Formula & Space group & Method & Largest shear thickness coupling k2 [%] & Largest clamped film e31f [C/m²] & Largest harvesting figure [GPa] \\
\hline
BaZnTe2O7 & Ama2 & r2SCAN meta-GGA & 0.8 & 0.49 & 1.4 \\
In2Se3 & I41md & r2SCAN+rVV10 and r2SCAN & 2.2 & 0.18 & 0.51 \\